Calculated properties

MACE-MPA-0 (machine-learned potential) predicts that the lithium copper germanide LiCu6Ge (space group #187) has a Voigt–Reuss–Hill shear modulus of 28.83 GPa, a Hill-averaged Young's modulus of 79.31 GPa, an elastic stiffness coefficient c11 of 147.5 GPa, an elastic stiffness coefficient c12 of 105.1 GPa, an elastic stiffness coefficient c13 of 66.19 GPa and an elastic stiffness coefficient c33 of 186.7 GPa. HISS predicts that BaCaSi4 (space group C2221) has a Voigt–Reuss–Hill shear modulus of 37.25 GPa, a Hill-averaged Young's modulus of 93.98 GPa, a maximum zone-centre vibrational frequency of the computational cell of 444.8 cm⁻¹, a mixing enthalpy with respect to P4332 BaSi2 and P4332 CaSi2 of 7.102 meV atom⁻¹, a ν_VRH of 0.261 and a longitudinal sound speed in the polycrystalline material of 5.776 km s⁻¹. PET-OMat-S (machine-learned potential) gives Hg4SSeTe2 (space group #160) a Voigt–Reuss–Hill shear modulus of 13.54 GPa, a Hill-averaged Young's modulus of 36.15 GPa, an elastic stiffness coefficient c11 of 58.31 GPa, an elastic stiffness coefficient c12 of 26.16 GPa, an elastic stiffness coefficient c13 of 23.33 GPa and an elastic stiffness coefficient c33 of 65.47 GPa. PET-OMAD-S+D3(BJ) (machine-learned potential) predicts that Cd2Hg3S2Te3 (space group #160) has a Voigt–Reuss–Hill shear modulus of 11.69 GPa, a Hill-averaged Young's modulus of 32.53 GPa, an elastic stiffness coefficient c11 of 70.18 GPa, an elastic stiffness coefficient c12 of 40.09 GPa, an elastic stiffness coefficient c13 of 37.75 GPa and an elastic stiffness coefficient c33 of 79.30 GPa. PET-OMat-S (machine-learned potential) predicts that Fe2NiPb (space group F-43m) has a Voigt–Reuss–Hill shear modulus of 34.53 GPa, a Hill-averaged Young's modulus of 94.57 GPa, an elastic stiffness coefficient c11 of 139.1 GPa, an elastic stiffness coefficient c12 of 111.3 GPa, an elastic stiffness coefficient c44 of 62.50 GPa and a ν_VRH of 0.369. PET-OMAD-S (machine-learned potential) gives the calcium zinc bismuth nitride CaZn3Bi2N6 (space group #1) a Voigt–Reuss–Hill shear modulus of 44.10 GPa, a Hill-averaged Young's modulus of 117.3 GPa, a maximum zone-centre vibrational frequency of the computational cell of 623.8 cm⁻¹, a ν_VRH of 0.330, a longitudinal sound speed in the polycrystalline material of 4.984 km s⁻¹ and a transverse acoustic velocity v_T in polycrystalline form of 2.511 km s⁻¹. SevenNet-l3i5 (machine-learned potential) gives the rubidium strontium lead selenide Rb2SrPb2Se4 (space group #12) a Voigt–Reuss–Hill shear modulus of 4.83 GPa, a Hill-averaged Young's modulus of 13.14 GPa, a ν_VRH of 0.359, a longitudinal sound speed in the polycrystalline material of 2.117 km s⁻¹, a transverse acoustic velocity v_T in polycrystalline form of 0.993 km s⁻¹ and an elastic Debye temperature θ_D of 99.67 K. MACE-MPA-0 (machine-learned potential) gives MoPd5 intermetallic (space group #65) a Voigt–Reuss–Hill shear modulus of 78.27 GPa, a Hill-averaged Young's modulus of 205.7 GPa, a ν_VRH of 0.314, a longitudinal sound speed in the polycrystalline material of 5.044 km s⁻¹, a transverse acoustic velocity v_T in polycrystalline form of 2.627 km s⁻¹ and an elastic Debye temperature θ_D of 352.3 K. PET-OMAD-S (machine-learned potential) gives Si6CSn4Ge (space group #1) a Voigt–Reuss–Hill shear modulus of 36.65 GPa, a Hill-averaged Young's modulus of 94.45 GPa, a maximum zone-centre vibrational frequency of the computational cell of 630.8 cm⁻¹, a mixing enthalpy with respect to C2 Si6CGe5 and C2 Si6CSn5 of 17.89 meV atom⁻¹, a ν_VRH of 0.288 and a longitudinal sound speed in the polycrystalline material of 5.205 km s⁻¹. PET-MAD-S 1.6 (machine-learned potential) predicts that the zirconium vanadium tungsten silicide ZrVWSi6 (space group #42) has a Voigt–Reuss–Hill shear modulus of 120.0 GPa, a Hill-averaged Young's modulus of 284.9 GPa, a ν_VRH of 0.187, a longitudinal sound speed in the polycrystalline material of 6.926 km s⁻¹, a transverse acoustic velocity v_T in polycrystalline form of 4.298 km s⁻¹ and an elastic Debye temperature θ_D of 584.7 K. PET-MAD-S 1.6 (machine-learned potential) predicts that Ba6NaCd2In3 (space group Immm) has a Voigt–Reuss–Hill shear modulus of 13.16 GPa, a Hill-averaged Young's modulus of 33.06 GPa, a maximum zone-centre vibrational frequency of the computational cell of 129.1 cm⁻¹, a mixing enthalpy with respect to Fm-3m Ba2CdIn and Fm-3m Ba2NaIn of -3.186 meV atom⁻¹, a ν_VRH of 0.256 and a longitudinal sound speed in the polycrystalline material of 2.833 km s⁻¹. PET-MAD-S 1.6 (machine-learned potential) gives the sodium scandium osmium hydride NaScOsH6 (space group #216) a Voigt–Reuss–Hill shear modulus of 46.79 GPa, a Hill-averaged Young's modulus of 117.5 GPa, an elastic stiffness coefficient c11 of 150.1 GPa, an elastic stiffness coefficient c12 of 45.02 GPa, an elastic stiffness coefficient c44 of 43.30 GPa and a ν_VRH of 0.255. SevenNet-l3i5 (machine-learned potential) predicts that VAg3 intermetallic (space group #221) has a Voigt–Reuss–Hill shear modulus of 33.06 GPa, a Hill-averaged Young's modulus of 88.58 GPa, an elastic stiffness coefficient c11 of 115.8 GPa, an elastic stiffness coefficient c12 of 80.37 GPa, an elastic stiffness coefficient c44 of 50.14 GPa and a ν_VRH of 0.340. MACE-MPA-0 (machine-learned potential) predicts that the cesium lithium arsenide CsLi2As (space group #166) has a Voigt–Reuss–Hill shear modulus of 15.29 GPa, a Hill-averaged Young's modulus of 37.42 GPa, an elastic stiffness coefficient c11 of 68.74 GPa, an elastic stiffness coefficient c12 of 13.45 GPa, an elastic stiffness coefficient c13 of -0.04 GPa and an elastic stiffness coefficient c33 of 46.32 GPa. MACE-MPA-0 (machine-learned potential) gives ZnAlAsS (space group #160) a Voigt–Reuss–Hill shear modulus of 31.58 GPa, a Hill-averaged Young's modulus of 82.64 GPa, an elastic stiffness coefficient c11 of 118.2 GPa, an elastic stiffness coefficient c12 of 50.04 GPa, an elastic stiffness coefficient c13 of 43.26 GPa and an elastic stiffness coefficient c33 of 138.2 GPa. PET-OMat-S (machine-learned potential) gives the molybdenum gallium arsenide MoGaAs (space group #129) a Voigt–Reuss–Hill shear modulus of 79.60 GPa, a Hill-averaged Young's modulus of 201.5 GPa, an elastic stiffness coefficient c11 of 223.0 GPa, an elastic stiffness coefficient c12 of 133.3 GPa, an elastic stiffness coefficient c13 of 73.32 GPa and an elastic stiffness coefficient c33 of 283.3 GPa.